Calculations on an F atom (in F3S; bonded to S; F-S 1.59 Å; one of 2 alike) of reacted SF4 (split into F3S (on O) and F (on Hf)) on hydroxylated (-111) surface of monoclinic HfO2 with 2.3 terminal and 2.3 bridging OH groups per nm² (0.76 nm⁻² coverage) with PBEsol ΔSCF on r2SCAN+rVV10 geometries (remark: not checked against measurements; other products may be lower) yield a F 1s core-level shift vs. the mean of the 4 F atoms bonded to S in gas-phase SF4 of -1.65 eV. Calculations on a chromium atom occupying a lanthanum lattice site in A-type La2O3 (charge +1, spin 1, about C3v symmetry, nucleus: La with 7 O at 2.33 to 2.69 Å, 3.38 Å from the atom with the most spin, mean of 3 alike) with HSE06 yield an atomic spin population (Voronoi partitioning) of 0.003 electrons, a spin-up minus spin-down s occupation in the atom's PAW sphere of 0.001 electrons, a site-projected net spin of p character (PAW sphere) of 0.001 electrons and a d-projected spin magnetization within the atom's PAW sphere of 0.001 electrons. Calculations on silver on the nitrogen site in freestanding monolayer h-BN with HSE06 (remark: the electrons may not be bound; the conduction band edge is a weakly bound state; such values missed their lab check) yield an acceptor level (0/-) below E_c of 0.47 eV. With optB88-vdW//rev-vdW-DF2, we obtain for RhCl3 adsorbed on silicon-terminated RhSi(011) with the MnP structure (lattice axes b < a < c) and a precoverage of 12.6 Si per nm² (supercell area of 1.58 nm²) (remark: the same calculation in rev-vdW-DF2 missed its lab check on clean surfaces; the surface itself rearranges; the layer rearranges into a higher form than its reference, and a lower one may exist; it may split as it lands; the search may have missed a lower arrangement of the layer) an adsorption energy, with more negative values meaning stronger binding of -6.02 eV. With rev-vdW-DF2 on r2SCAN+rVV10 geometries, we obtain for the reaction Si-O + HF → Si-F + H-O of one molecule with one Si-O bond in glassy Na2Si2O5 (mean of representative bonds, n = 3) (remark: barely checked against measurements; a learned potential made the glass; probably about 0.2 eV too low, to judge by coupled cluster on molecules; the search is unsure in glasses with a metal; includes the molecule's move from another atom, where it may react more easily; at some sites a higher saddle may lie on the way) a reaction barrier measured from the molecule's most stable state beside the bond of 1.42 eV. With r²SCAN, we obtain for a tellurium substitutional paired with the hydrogen interstitial in Si (global-minimum configuration found for each charge state) a lowest diagonal component of the elastic dipole tensor in its principal axes, for charge state +1 and a Fermi level at the valence band edge (positive if it swells the crystal) of 8.8 eV, an intermediate principal value of the elastic dipole tensor (positive = expansive) for charge state +1, Fermi level at the VBM of 8.8 eV and a P_1 in the +1 charge state for E_F = E_v (elastic dipole principal values ordered P_1 ≥ P_2 ≥ P_3, positive for dilatation of the crystal) of 12.1 eV. Calculations on B on Si's site in 3C-SiC in F-43m (net spin 1 μB at charge 0 and 0 μB at charge -1) with HSE06 (remark: from an extrapolated curve; such barriers missed their lab check, and real ones can be far lower) yield an E_b (Marcus), electron capture, q = 0 of 0.23 eV, a classical barrier to hole trapping by the defect in charge state -1, from configuration-coordinate curves of 0.04 eV and a hole capture barrier from Marcus theory (initial charge state -1) of 0.07 eV. With r²SCAN, we obtain for TiN in Fm-3m (under a constant hydrostatic pressure of 8 GPa, in tension along [111], other stresses relaxed, stress and strain counted from the hydrostatic state) (remark: past the first instability in r2SCAN) a lateral strain ε_lat normal to the plane containing the load axis and [1-10] at 17.5% longitudinal tensile strain of -3.3 %. With LAK on r2SCAN geometries, we obtain for an In atom (bonded to 6 O at 2.07 to 2.34 Å) in non-crystalline In2O3 (quenched structure 6, no defects) (remark: such values missed their lab check, which had only other elements; a learned potential made the glass) a C_Q(¹¹⁵In) of 182 MHz. With ωB97M-V//r2SCAN+rVV10, we obtain for the etch step *InCl + HCl(g) → *InCl-Cl + H (on 1 P), where Cl is shared with In (HCl splitting its H-Cl bond; once the site has reacted with 1 HCl) on InP (110) surface, no adsorbates (1.47 nm² supercell) (remark: not checked against measurements; a higher saddle may lie on the way; the saddle covers only a later part of the step) an activation energy from the initial state of 0.84 eV and an E_TS − E_separated reactants of -0.71 eV. Calculations on a platinum atom occupying a carbon lattice site in Mo2C in Pbcn, No. 60 (chemical potentials bounded by the elemental phases or spontaneous vacancy formation, competing compounds not considered) with PBEsol on r2SCAN geometries (remark: not checked against measurements) yield a dissolution energy of Pt from bulk Pt (Mo-rich) of 4.83 eV and a dissolution energy of Pt from bulk Pt (C-rich) of 5.44 eV. Calculations on CH3CH(CH3)CH3 adsorbed on Al-terminated γ-TiAl(110) precovered with 4.4 Al(CH3) per nm² (supercell area of 1.37 nm²) with optB88-vdW//rev-vdW-DF2 (remark: the same calculation in rev-vdW-DF2 missed its lab check on clean surfaces) yield an adsorption energy, with more negative values meaning stronger binding of -0.47 eV and a coverage-induced change in adsorption energy from the clean surface (positive if weaker) of -0.07 eV. Calculations on one Ar atom in glassy MgAl2O4 (at one cell's bottleneck, in a ring of 3 Al, 3 Mg and 6 O atoms, centred 1.5 Å from the nearest atom of the undisturbed glass, closest contact Ar to Mg 2.57 Å) with rev-vdW-DF2 on r2SCAN+rVV10 geometries (remark: not checked against measurements; a learned potential made the glass; bonds of the glass change) yield a permeation barrier (highest point on the lowest-barrier path through the glass, relative to the free gas) of 4.44 eV and a percolation barrier for diffusion through the glass, measured from the deepest site of 2.91 eV. Calculations on interstitial Rh in amorphous Si2N2O (0 charge state, average over supercells) with r²SCAN (remark: a learned potential made the glass) yield a Bader charge on the rhodium (Rh) atom at the migration transition state of 0.00 e, a M_tot at the migration TS of 1 μB, a first-neighbor distance of Rh at the saddle point for migration of 2.15 Å and a strain energy of the amorphous host at the migration saddle point of 1.35 eV. Calculations on an O atom (bonded to 1 In and 2 Ga; 2.94 Å from the defect) at interstitial H (charge -1; as a hydroxyl; nearest metals Ga at 2.5 Å, Ga at 2.7 Å, In at 2.7 Å, In at 2.7 Å and Zn at 2.8 Å) in amorphous In-Ga-Zn oxide (In:Ga:Zn = 1:4:1) with r²SCAN (remark: such values missed their lab check; a learned potential made the glass; metals trap two of the electrons, and in HSE06 such forms are almost never as stable as charge +1; includes a lasting rearrangement of the glass) yield a ¹⁷O C_Q of 4.26 MHz and an EFG asymmetry parameter η of 0.49. Calculations on P on Si's site next to S on O's site in α-quartz SiO2 in P3221 (charge 0, spin 1/2, about C1 symmetry, nucleus: O with 1 P at 1.59 Å and 1 Si at 1.63 Å, 1.59 Å from the atom with the most spin) with HSE06 (remark: this charge is never the stable one) yield a site-projected net spin of p character (PAW sphere) of 0.005 electrons. With ωB97X-D3(BJ), we obtain for the saddle point for the gas-phase GeH4 + CH3CH2OH → GeH3OCH2CH3 + H2 protonolysis reaction (singlet-state reaction) a length of the forming H–H bond of 1.12 Å and a Mayer bond order for the newly forming hydrogen–hydrogen bond of 0.43. With rev-vdW-DF2, we obtain for cyclo-C(CH3)CH2CH2CH2CH_ads at the Ir(100) surface (remark: this method missed its lab check on binding energies) a free energy of adsorption with harmonic vibrational contributions at 200 °C and 10 Pa of -0.46 eV, a free energy of adsorption with harmonic vibrational contributions at 300 °C and 10 Pa of -0.17 eV and a free energy of adsorption with harmonic vibrational contributions at 400 °C and 10 Pa of 0.12 eV. Calculations on a Zn atom (bonded to 5 O at 1.98 to 2.14 Å) in amorphous indium zinc oxide with an atomic In:Zn ratio of 1:2 (quenched structure 6, no defects) with LAK on r2SCAN geometries (remark: such values missed their lab check; a learned potential made the glass) yield a ⁶⁷Zn NMR quadrupolar coupling parameter C_Q of 11.4 MHz. Calculations on a vacancy of Te in ZnTe in F-43m (net spin 1 μB at charge +1 and 0 μB at charge 0) with HSE06 (remark: one charge is never the lowest (negative U); one vibration describes it poorly; from an extrapolated curve; such values missed their lab check) yield a S (q = +1, from the q = 0 geometry) of 100. With PBEsol, we obtain for (Ca, Nb) co-doped monoclinic ZrO2 (P21/c) with 6.25% Ca and 12.5% Nb on the cation sites (unstressed, disorder represented by a single Zr26Nb4Ca2O64 quasirandom cell) (remark: not checked against measurements) a calculated bandgap energy (counting any defect levels) of 3.1 eV. Calculations on Pb-doped AlN (P63mc, 2.78% of Al sites substituted, 1.3×10²¹ cm⁻³) (periodically repeated neutral dopants, lattice constants fixed at the undoped r2SCAN values, no SOC) with r²SCAN (remark: not checked against measurements) yield a magnetic moment per impurity atom of 1 μB, a magnetic moment of the lead atom of 0.23 μB and a magnetic moment on the nearest neighbors of Pb of 0.58 μB. With ωB97M-V/SMD//B3LYP-D4, we obtain for the NH3-assisted hydrolysis of the Si–H bond in Si(OH)3-H in aqueous solution (explicit solvation by 3 further H2O, 1 mol dm⁻³ etchant, by an associative mechanism) (remark: this method missed its lab check) an electronic energy of the product complex relative to the isolated reactants of -108.6 kJ/mol. With r2SCAN ΔSCF on r2SCAN+rVV10 geometries, we obtain for an O atom (in HO4Ru; bonded to Ru, and to 2 Ge of the surface) of reacted RuO4 (turned into HO4Ru (with H from the slab, on Ge)) on (2×1)-reconstructed Ge(100) surface with one Ge–OH and one Ge–H per dimer, all Ge–OH on the same side of the row (0.78 nm⁻² coverage) (remark: its lab check passed, but had no case like this; other products may be lower) an E_B(O 1s) (adsorbate-free surface E_vac = 0, calibrated to one experimental line) of 535.50 eV. Calculations on an oxygen atom occupying a nitrogen lattice site paired with an yttrium atom occupying an aluminum lattice site in AlN (charge -1, atom: O with 3 Al at 1.76 to 1.93 Å and 1 Y at 2.18 Å, part of the defect) with HSE06 ΔSCF on r2SCAN geometries (remark: such values missed their lab check) yield an O 1s core-level binding energy shift relative to substitutional O on the N site in charge state +1 of -3.11 eV. Calculations on the aqueous conversion of [Ce(C2HO4)(H2O)8]³⁺ (capped square antiprismatic, singlet, ligand bound by 1 carboxyl O, protonated at carboxyl O) to [Ce(C2HO4)(H2O)6]³⁺ (square antiprismatic, singlet, ligand bound by 2 carboxyl O, protonated at carboxyl O) (balanced by liquid water; ligand, in any protonation state: oxalate) with r2SCAN-D4/SMD//B3LYP-D4 with no outer waters (remark: not checked against measurements) yield a standard free energy change ΔG° at 25 °C of -10.6 kJ/mol. Calculations on a scandium atom occupying a zirconium lattice site paired with the hydrogen interstitial in monoclinic ZrO2 in P2_1/c, No. 14 (charge state -1, total spin 1/2, approximate point group C1) with r2SCAN on HSE06 geometries (remark: this charge is never the stable one) yield a N↑ − N↓ summed over all H atoms of 0.05 electrons, a N↑ − N↓ summed over all O atoms of 0.27 electrons, a N↑ − N↓ summed over all Sc atoms of 0.01 electrons and a N↑ − N↓ summed over all Zr atoms of 0.68 electrons. Calculations on gaseous Si(OH) (name: hydroxosilicon) with binary-encounter-Bethe (BEB) theory on Hartree-Fock orbitals with an ωB97M-V threshold (remark: this method missed its lab check) yield a peak electron-impact total ionization cross section (TICS) of 5.62 Å². With r²SCAN, we obtain for Mo impurity at the Σ9 (114)[1-10] symmetric tilt grain boundary in face-centered cubic Rh (solute on the Rh site 0.7 Å away from the interface plane, boundary area of 1.23 nm² per solute atom) (remark: this method missed its lab check) an E_seg relative to a substitutional site in bulk Rh (negative if bound) of -0.03 eV. Calculations on cleavage fracture on (110) planes in TiSi2 in Cmcm, No. 63 (C49 (a < c < b), cut at a 0.70 Å interlayer spacing, terminations Ti / Ti) with r²SCAN (remark: r2SCAN probably overstates the clean faces' magnetism) yield a largest site magnetic moment with the two halves pulled rigidly apart by 1.9 Å of 0.35 μB, a largest site magnetic moment with the two halves pulled rigidly apart by 2.6 Å of 0.53 μB, a largest site magnetic moment with the two halves pulled rigidly apart by 3.6 Å of 0.63 μB and a maximum local magnetic moment at large rigid separation of 0.66 μB. Calculations on Zn/Hf co-doped rocksalt Al0.75Sc0.25N with 8.33% Zn and 8.33% Hf on the cation sites (unstressed, disorder represented by a single Al28Sc12Hf4Zn4N48 quasirandom cell) with r2SCAN+rVV10 yield an effective coordination number of Hf of 5.9, an average bond length of Hf of 2.154 Å, an effective coordination number of N of 5.7 and an average bond length of N of 2.106 Å. Calculations on the reaction HCOOH* → HCO* + OH* on Ru(0001) precovered with 1.3 cod per nm² (1.59 nm² cell, cod: 1,5-cyclooctadiene) with rev-vdW-DF2 yield a d(C–O) at the transition state for the bond being cleaved of 1.91 Å, an absolute value of the transition-state imaginary frequency, frozen slab of 278 cm⁻¹, a q_Bader(ads) at the TS of -0.80 e and a zero-point energy correction to the forward activation energy of -0.05 eV.